SnGe7Si2 in Cm, monoclinic, neutral Ge antisite on the Si site (next to 3 Ge and 1 Sn), cell size N_atoms = 40; GFN1-xTB (tight binding); mean density of states in a window of roughly ±0.4 eV centred on EF: 0.085 states/eV per atom
CdAl2, (100) surface slab, approximately 7 Å thick, {110} in cubic notation, with zinc replacing the outermost cadmium; DFT-PBEsol; mean NN distance: 2.729 angstrom; thickness between the outermost atoms: 5.390 angstrom; distance from a substituted site to the nearest host atom in the film: 2.683 angstrom